[DFT-r2SCAN] amorphous In-Ga mixed oxide with a molar In-to-Ga ratio of 1:2, 24 In atoms, defect-free, quenched sample 8 (remark: not checked against measurements; a learned potential made the glass): SD over atoms of the In 1s chemical shift (initial state) = 0.32 eV, lowest initial-state In 1s BE shift relative to the site average = -0.49 eV, maximum initial-state In 1s CLS (site BE minus the atoms' mean BE) = 0.58 eV